1. orthorhombic Ca3Cu4Si2 (space group Cmmm, No. 65): GGA-PBEsol bulk modulus 64 GPa
2. Ca2GeO4 (space group Pnma): HSE theoretical least direct gap 5.56 eV